Calculated properties

formula & system & theory & remark & vertical 0-to--1 level measured from the valence band maximum of 4H-SiC [eV] & Franck-Condon shift in the final state of the 0 → -1 charge transition [eV] & vertical -1-to-0 level measured from the valence band maximum of 4H-SiC [eV] & Franck-Condon shift in the final state of the -1 → 0 charge transition [eV] & mass-weighted displacement ΔQ between charge states 0 and -1 [amu^½ Å] \\
\hline
interstitial H near the interface of SiO$_{2}$ on the polar faces of 4H-SiC & 0.6 Å into the amorphous SiO2 from interface 1, the Si face, (0001), of 4H-SiC against SiO2, bonded to 1 Si at charge +1, bonded to 1 Si at charge -1 & HSE06 & one site in one model; this method missed its lab check; includes rebonding & 3.09 & 0.84 & 0.70 & 1.55 & 3.2 \\